Crystal	Space group	Case	Theory	Remark	Result
wurtzite GaN	P63mc	Ir on Ga's site, net spin 1 μB at charge +1 and 2 μB at charge 0	DD-r2SCAN + one-dimensional multiphonon theory with HSE06 coupling	from an extrapolated curve; other routes probably dominate; such values missed their lab check badly, and real capture can be far faster	electron capture cross section by direct multiphonon emission at 300 K for the defect in charge state +1 6.7e-18 cm²; hole trapping cross-section at 300 K, direct multiphonon mechanism, trap charge 0 before capture 2.9e-22 cm²
4H-SiC	-	Be_C center, at the k site of C, total magnetic moment 3 μ_B for q = +1 and 2 μ_B for q = 0	r2SCAN + one-dimensional multiphonon theory with HSE06 coupling	one charge is never the lowest (negative U); the same atoms are lower as another defect; the spin is unsure; such values missed their lab check badly, and real capture can be far faster	hole trapping cross-section at 300 K, direct multiphonon mechanism, trap charge 0 before capture 3.2e-16 cm²
beta-Si₃N₄	-	Siᵢ center, total magnetic moment 0 μB for q = +2 and 1 μB for q = +1	r2SCAN + one-dimensional multiphonon theory with HSE06 coupling	such values missed their lab check badly, and real capture can be far faster	hole trapping cross-section at 300 K, direct multiphonon mechanism, trap charge +1 before capture 3.1e-21 cm²
monoclinic HfO₂	-	Te_O center, O site in a shell of 4 Hf, mean radius 2.20 Å, charge states +5 and +4 with net moments of 1 μB and 0 μB respectively, the +4 state being metastable	HSE06 + one-dimensional multiphonon theory	it has rearranged away from the named sites; one charge is never the lowest (negative U); an unsure charge correction; the host also self-traps holes; the repulsion is overstated; such values missed their lab check badly, and real capture can be far faster	hole trapping cross-section at 300 K, direct multiphonon mechanism, trap charge +4 before capture 4.2e-24 cm²; hole trapping cross-section at 450 K, direct multiphonon mechanism, trap charge +4 before capture 8.3e-23 cm²; hole trapping coefficient at 300 K via direct multiphonon emission, trap charge state +4 prior to capture 2.7e-17 cm³/s; activation energy of the hole capture cross section near 300 K for charge state +4 0.21 eV
monoclinic Ga₂O₃	-	Ag_Ga center, Ga site with 6 O ligands, mean bond length 2.00 Å, net spin moment 0 μB when the charge is +2 and 1 μB when it is +1	HSE06 + one-dimensional multiphonon theory	the host also self-traps holes; the repulsion is overstated; depends on where the coupling is taken; such values missed their lab check badly, and real capture can be far faster	hole trapping cross-section at 300 K, direct multiphonon mechanism, trap charge +1 before capture 2.3e-21 cm²; hole trapping cross-section at 150 K, direct multiphonon mechanism, trap charge +1 before capture 3.2e-23 cm²; hole trapping cross-section at 450 K, direct multiphonon mechanism, trap charge +1 before capture 1.9e-20 cm²; hole trapping coefficient at 300 K via direct multiphonon emission, trap charge state +1 prior to capture 1.4e-14 cm³/s; activation energy of the hole capture cross section near 300 K for charge state +1 0.15 eV
quartz (SiO₂)	P3₂21, no. 154	Al_Si center, total magnetic moment 2 μB for q = +1 and 1 μB for q = 0	HISS + one-dimensional multiphonon theory with HSE06 coupling	from an extrapolated curve; such values missed their lab check badly, and real capture can be far faster	hole trapping cross-section at 300 K, direct multiphonon mechanism, trap charge 0 before capture 1.3e-15 cm²